Calculated properties

| formula | symmetry | functional | result |
|---|---|---|---|
| monoclinic Sc₂Ti₂O₇ | C2/m, #12 | r2SCAN meta-GGA | hole mass (at 22° from a) 0.88 m_e; hole mass (at 22° from the normal to the ab plane) 3.8 m_e; hole mass (along b) 4.7 m_e |
| quadruple perovskite PrCu3Mn4O12 | Im-3 | r²SCAN+U | site moments without 4f moments (Cu) -0.65 μB; site moments without 4f moments (Mn) 2.90 μB; site moments without 4f moments (O) -0.10 μB |
| rhombohedral Ba₆Pd₂PtAu | R3, #146 | r2SCAN meta-GGA | resistivity times mean free path along worst axis 44.3 ×10⁻¹⁶ Ω m² |
| triclinic MnVO₃ | P-1, #2 | r²SCAN+U | elastic constant (C24) -15.8 GPa; elastic constant (C25) 0.3 GPa; elastic constant (C26) -0.4 GPa; elastic constant (C34) -5.1 GPa; elastic constant (C35) -7.6 GPa; elastic constant (C36) 1.1 GPa |
| tetragonal Pd₅Bi₄ | I4/m, #87 | r2SCAN meta-GGA | electrons per atom (filled shells, Pd 4d) 9.3; band centre from the Fermi level (filled shells, Pd 4d) -2.97 eV; electrons per atom (filled shells, Bi 6s) 1.8; band centre from the Fermi level (filled shells, Bi 6s) -10.99 eV; electrons per atom (filled shells, Bi 6p) 3.1; band centre from the Fermi level (filled shells, Bi 6p) -3.09 eV |
| monoclinic ZnSnSbP | Cc, #9 | r²SCAN+rVV10 | distance to the next valence band 0.08 eV |
| CrPd14Al | P4/mmm | r2SCAN meta-GGA | nearest neighbours (Pd–Al) 2.71 Å; nearest neighbours (Cr–Pd) 2.72 Å; nearest neighbours (Pd–Pd) 2.72 Å |
| rhombohedral NaCd₂PuO₆ | R3, #146 | r²SCAN shifted to the HSE06 gap | refractive index at 589 nm (across c) 2.36; refractive index at 589 nm (along c) 2.31 |
| trigonal TlFeOsO₆ | P312, #149 | r²SCAN+U | volume 12.1 Å³ per atom |
| monoclinic Ba₂NpCmO₆ | C2/m, #12 | r²SCAN+U | nearest neighbours (Np–O) 2.15 Å; nearest neighbours (Cm–O) 2.32 Å; nearest neighbours (Ba–O) 2.69 Å |
| tetragonal SrMg₃In₄ | P4/mmm, #123 | r2SCAN meta-GGA | colour CIELAB (L*) 89; colour CIELAB (a*) 4; colour CIELAB (b*) 1; colour CIELAB (C*) 4 |
| monoclinic C₁₄H₁₄S₂ | P2₁, #4 | HSE06 hybrid DFT | computed least direct gap 4.59 eV; computed band gap with spin-orbit coupling 4.56 eV |